Computed values

Calculations on monoclinic Zr2TaTe6 (C2/m, no. 12) with r²SCAN+D3(BJ) yield a density of states within about 0.2 eV of the Fermi level of 0.433 states/eV per atom.
With r²SCAN+rVV10, we obtain for the (010) surface of V6Mo2Mn (C2/m) (4.3 Å film) a density of states within about 0.2 eV of the Fermi level of 1.504 states/eV per atom.
With r²SCAN+SOC, we obtain for rhombohedral YZrP2(10-10) (R-3m, no. 166) (film thickness 11.0 Å) a density of states within about 0.2 eV of the Fermi level of 0.489 states/eV per atom.
With PBEsol, we obtain for the (001) surface of ScAu8Ga2 (C2/m) (6.5 Å film) a density of states within about 0.2 eV of the Fermi level of 0.382 states/eV per atom.
Calculations on tetragonal FePtPdNi(100) (I-4m2, no. 119) (film thickness 5.7 Å) with HSE06 yield a density of states within about 0.2 eV of the Fermi level of 0.308 states/eV per atom and a largest spin moment on one atom of 3.696 μB.
With PBEsol, we obtain for hexagonal AgGa3Al(10-10) (P6_3mc, no. 186) (film thickness 10.2 Å) (remark: doubtful) a density of states within about 0.2 eV of the Fermi level of 0.352 states/eV per atom.
Calculations on trigonal Nb3VGa2C2(11-20) (P3m1, no. 156) (film thickness 7.7 Å) with HSE06 yield a density of states within about 0.2 eV of the Fermi level of 0.496 states/eV per atom.
With PBEsol, we obtain for orthorhombic NbW4Mo (Cmm2, no. 35) a density of states within about 0.2 eV of the Fermi level of 0.432 states/eV per atom.
With BEEF-vdW, we obtain for trigonal PtSbSe (P3m1, no. 156) a density of states within about 0.2 eV of the Fermi level of 0.453 states/eV per atom and a mean Fermi velocity of 6.837 10⁵ m/s.
With r²SCAN+rVV10, we obtain for rhombohedral MoGeO2(11-20) (R-3m, no. 166) (film thickness 5.6 Å) a density of states within about 0.2 eV of the Fermi level of 0.261 states/eV per atom.
Calculations on a sheet of V3CrSe8 (R-3m) (1 layer) with rVV10 yield a density of states within about 0.2 eV of the Fermi level of 0.645 states/eV per atom, a spin polarisation near the Fermi level of -41.87 % and a largest spin moment on one atom of 2.259 μB.
With WC, we obtain for the (001) surface of Ni8SnAs2 (P-1) (18.0 Å film) a density of states within about 0.2 eV of the Fermi level of 0.759 states/eV per atom.
Calculations on a slab cut parallel to the (100) plane of ScHfIr2 (thickness ≈ 9 Å, indexed as {110} in the underlying cubic cell, Rh substituted for the outermost Ir) with r²SCAN (remark: doubtful) yield a density of states within about 0.2 eV of the Fermi level of 0.578 states/eV per atom.
Calculations on the (110) surface of AgCu5Zn4 (P4/mmm) (6.2 Å film) with HSE06 (remark: doubtful: the cells may differ in a second way, such as a distortion that only some of them made, so their differences needn't come from the stated change) yield a density of states within about 0.2 eV of the Fermi level of 0.257 states/eV per atom.
Calculations on a slab cut parallel to the (001) plane of Au2Ag3Zn6 (around 10 Å in thickness, indices relative to the ordered structure's axes) with LDA (remark: doubtful) yield a density of states within about 0.2 eV of the Fermi level of 0.312 states/eV per atom.
With optB88-vdW, we obtain for the (010) surface of AgAl3 (Pmmn) (8.0 Å film) (remark: doubtful) a density of states within about 0.2 eV of the Fermi level of 0.340 states/eV per atom.
Calculations on tetragonal Ta4In(001) (I4/m, no. 87) (film thickness 6.9 Å) with HSE06 yield a density of states within about 0.2 eV of the Fermi level of 0.569 states/eV per atom.
With r²SCAN+D3(BJ), we obtain for tetragonal MgSc5Ir4(110) (P4/mmm, no. 123) (film thickness 6.6 Å) a density of states within about 0.2 eV of the Fermi level of 0.687 states/eV per atom.
With PBEsol, we obtain for the (11-20) surface of Fe3CoNi (R3m) (6.1 Å film) (remark: not the ground state) a density of states within about 0.2 eV of the Fermi level of 1.019 states/eV per atom, a spin polarisation near the Fermi level of -67.47 % and a largest spin moment on one atom of 2.949 μB.
Calculations on the (001) surface of Fe (Fm-3m) (10.2 Å film) with vdW-DF-C09 yield a density of states within about 0.2 eV of the Fermi level of 1.280 states/eV per atom, a spin polarisation near the Fermi level of 0.10 % and a largest spin moment on one atom of 2.670 μB.
Calculations on a slab cut parallel to the (010) plane of TiPd (around 11 Å in thickness, indices relative to the ordered structure's axes) with HISS yield a density of states within about 0.2 eV of the Fermi level of 0.665 states/eV per atom.
Calculations on tetragonal TiRuAgAl (I-4m2, no. 119) with AM05 yield a density of states within about 0.2 eV of the Fermi level of 0.743 states/eV per atom and a mean Fermi velocity of 3.214 10⁵ m/s.
Calculations on tetragonal NbNi (P4/mmm, no. 123) with WC yield a density of states within about 0.2 eV of the Fermi level of 0.916 states/eV per atom and a mean Fermi velocity of 4.432 10⁵ m/s.
Calculations on hexagonal Y3Au5(10-10) (P-62m, no. 189) (film thickness 6.3 Å) with N12 yield a density of states within about 0.2 eV of the Fermi level of 0.736 states/eV per atom.
With BEEF-vdW, we obtain for the (010) surface of Sc5TiAs6 (C2/m) (17.0 Å film) a density of states within about 0.2 eV of the Fermi level of 0.298 states/eV per atom.
Calculations on monoclinic Fe3PdNi6(100) (P2_1/m, no. 11) (film thickness 12.6 Å) with HSE06 yield a density of states within about 0.2 eV of the Fermi level of 0.229 states/eV per atom, a spin polarisation near the Fermi level of 0.63 % and a largest spin moment on one atom of 3.400 μB.
With PBEsol, we obtain for a slab cut parallel to the (10-10) plane of ScRuIn (ca. 11 Å thick, in the ordered crystal's own setting, outermost In sites occupied by Si) a density of states within about 0.2 eV of the Fermi level of 0.673 states/eV per atom.
With N12, we obtain for tetragonal La2Cu2Ga(101) (P4/mbm, no. 127) (film thickness 7.0 Å) a density of states within about 0.2 eV of the Fermi level of 0.901 states/eV per atom.
Calculations on the (100) surface of V4Al3 (I4/mmm) (4.7 Å film) with LDA yield a density of states within about 0.2 eV of the Fermi level of 0.779 states/eV per atom.
Calculations on Hf2Nb2CN2 (Imm2) with r²SCAN+SOC yield a density of states within about 0.2 eV of the Fermi level of 0.353 states/eV per atom.
Calculations on orthorhombic RuCoCu2Al5(010) (Imm2, no. 44) (film thickness 6.2 Å) with r²SCAN yield a density of states within about 0.2 eV of the Fermi level of 0.572 states/eV per atom, a spin polarisation near the Fermi level of -12.18 % and a largest spin moment on one atom of 1.575 μB.
Calculations on hexagonal Ti4C2SSe(11-20) (P-6m2, no. 187) (film thickness 8.0 Å) with BEEF-vdW yield a density of states within about 0.2 eV of the Fermi level of 0.574 states/eV per atom.